According to DFT (LDA), orthorhombic ordered Ba$_{0.5}$Sr$_{0.5}$PdPb$_{3}$ in Amm2 (remark: doubtful: it includes the strain energy of another functional's geometry) has a formation energy referenced to the I4mm phases of SrPdPb$_{3}$ and BaPdPb$_{3}$ of 0.094 meV atom⁻¹.